Simulation summary

Q: What does LAK on r²SCAN geometries give for MgZnO2:Ga (space group Pmc2₁) with Ga substituting 12.5% of Zn, [Ga_Zn] = 2.6×10²¹ cm⁻³ (ordered alloy, periodically repeated neutral dopants, lattice constants fixed at the undoped r2SCAN values, no SOC) (remark: the same calculation in HSE06 missed its lab check)?
A: The optical effective mass along a of the undoped host in the rigid-band approximation at the same electron concentration is 0.587 mₑ, the m*_opt along b (rigid-band model of the undoped host at the same electron density) is 0.606 mₑ and the c-axis optical effective mass of the undoped host at the same electron density in the rigid-band approximation is 0.596 mₑ.